CaFeRuSi2 [#119], nickel on the iron site, 1 of 5 replaced; HSE; N(E) within ~0.4 eV of E_F 0.273 states/eV per atom; spin polarization around the Fermi energy 8.36 %; total magnetization of the cell 9.945 μ_B; maximum local spin moment 2.930 μ_B
La6MnRu11Sb12 [Cmm2]; AM05; N(E) within ~0.4 eV of E_F 0.685 states/eV per atom; spin polarization around the Fermi energy -9.04 %; maximum local spin moment 3.281 μ_B